Calculated properties

According to MS1, CsCuF₅ (cesium copper fluoride) (Immm) has a DOS within ~0.2 eV of EF of 0.092 states/eV per atom.